Crystal; Case; Functional; Remark; Result
isolated slab with 6 metal-atom layers built from bulk ferroelectric Pca21 Hf0.5Zr0.5O2 in the (101) orientation; polarization along c, alternating Hf and Zr planes, 1×2 supercell, 1 O²⁻ moved from the negative to the positive surface per 74 Å² cell; r²SCAN+rVV10; not checked against measurements; "mean d(M–O_2c) at the P⁺ surface 1.99 Å; average net atomic charge (Bader) of oxygen with 2 cation neighbors at the polarization's positive face -1.25 e; mean d(M–O_3c) at the P⁺ surface 2.12 Å; average net atomic charge (Bader) of oxygen with 3 cation neighbors at the polarization's positive face -1.32 e"
a free-standing (001) film of 6 cation layers cut from tetragonal (P42/nmc) ZrO2; indexed on a 3.6 × 3.6 × 5.2 Å cell, with 1 × (O added as a peroxide) on each face per 26 Å² cell; r²SCAN+rVV10; not checked against measurements; "average bond length of 2-fold coordinated surface O 2.01 Å; average Bader charge on surface O atoms bonded to 2 cations -1.22 e; average bond length of 4-fold coordinated surface O 2.23 Å; average Bader charge on surface O atoms bonded to 4 cations -1.33 e; mean bond length of peroxide O bound to 2 cations (at the surface) 2.22 Å; mean Bader charge of peroxide O bound to 2 cations (at the surface) -0.69 e"
freestanding (001)-oriented film of TiO2 in the α-PbO2 structure (Pbcn, 5 cation layers thick); Miller indices referred to a 4.5 × 5.5 × 4.9 Å cell, clean surface; r²SCAN+rVV10; not checked against measurements; "average bond length of 2-fold coordinated surface O 1.84 Å; average Bader charge on surface O atoms bonded to 2 cations -1.09 e; average bond length of 3-fold coordinated surface O 2.02 Å; average Bader charge on surface O atoms bonded to 3 cations -1.22 e"
unsupported (001) nanosheet comprising 2 cationic layers of m-HfO2 (P21/c); bare surfaces; r²SCAN+rVV10; "not checked against measurements; it may have no barrier to the lower form; only metastable"; "average metal–oxygen bond distance for O bonded to 2 cations on the side with the lower vacuum level 1.99 Å; average Bader charge of O bonded to 2 cations at the surface with the lower vacuum level -1.23 e; average metal–oxygen bond distance for O bonded to 3 cations on the side with the lower vacuum level 2.14 Å; average Bader charge of O bonded to 3 cations at the surface with the lower vacuum level -1.34 e; average metal–oxygen bond distance for O bonded to 4 cations on the side with the lower vacuum level 2.21 Å; average Bader charge of O bonded to 4 cations at the surface with the lower vacuum level -1.35 e"
isolated slab of 3 cation layers cleaved from bulk rutile SnO2 (P42/mnm) along the (110) plane; bare surfaces; r²SCAN+rVV10; not checked against measurements; "average bond length of 2-fold coordinated surface O 1.98 Å; average Bader charge on surface O atoms bonded to 2 cations -1.21 e; average bond length of 3-fold coordinated surface O 2.06 Å; average Bader charge on surface O atoms bonded to 3 cations -1.26 e"